DFT results

| Formula | Space group | Method | Calculated band gap [eV] | expt. |
|---|---|---|---|---|
| cubic magnesium nickel hydride (MgNi3H) | Pm-3m | r2SCAN | 0.00 | - |
| HfBr2F2 | P4/mmm | r²SCAN+rVV10 | 2.91 | - |
| monoclinic NaMn2HO2 | Cc | r2SCAN | 2.02 | - |
| orthorhombic HBO2 | P2_12_12_1 | PBE | 6.80 | - |
| orthorhombic BaCdOS | Pnma | r2SCAN | 2.40 | - |
| trigonal intermetallic ZrTiCu2 | P3m1 | PBE | 0.00 | - |
| AlSCl | P3m1 | HSE06 | 4.92 | - |
| orthorhombic Ca2Si | - | PBEsol | 0.16 | band gap = 0.9 eV (298 K) |
| tetragonal magnesium manganese telluride (MgMn4Te5) | P4/nmm | r2SCAN | 0.90 | - |
| tetragonal potassium aluminum titanium oxide (KAlTiO4) | I-4 | HSE06 | 6.20 | - |
| tetragonal intermetallic TaNb2Sn | P4_2/mmc | PBE | 0.00 | - |
| orthorhombic potassium silver palladium oxide (KAgPdO2) | Cmcm | HSE06 | 2.68 | - |